{"formula": "KMo6N9", "sg": "P-62m", "xc": "r2SCAN meta-GGA", "formation energy [eV/atom]": -0.43}
{"formula": "W10Ge10Si9", "sg": "I4/mmm", "case": "(001) surface", "xc": "r2SCAN meta-GGA", "adsorption energy of H by r2SCAN [eV]": -0.25, "adsorption energy of Cl by r2SCAN [eV]": -0.86, "adsorption energy of H less that of Cl by r2SCAN [eV]": 0.61}